Computed values

Calculations on a hafnium–copper defect pair (Hf_{Si}–Cu_{i}) in quartz (silica) [#154] (charge 0, spin 1/2, about C1 symmetry, nucleus: Cu with 2 O at 2.14 to 2.17 Å and 1 Hf at 2.61 Å, part of the defect and with the most spin) with DD-PBE0 on HSE06 geometries (remark: transition-metal guests' couplings missed their lab check; this charge is never the stable one; the orbital term is left out, and may be large) yield an anisotropic part (A∥ − A_iso)/2 of the ⁶³Cu hyperfine interaction of 31.3 MHz.
Calculations on a calcium–copper defect pair (Ca_{Al}–Cu_{i}) in alpha-alumina (charge +1, spin 1/2, about C1 symmetry, nucleus: Cu with 6 O at 1.86 to 2.03 Å and 2 Al at 2.23 to 2.27 Å, part of the defect and with the most spin) with PBEsol on HSE06 geometries (remark: transition-metal guests' couplings missed their lab check; the orbital term is left out, and may be large) yield an anisotropic part (A∥ − A_iso)/2 of the ⁶³Cu hyperfine interaction of 226 MHz.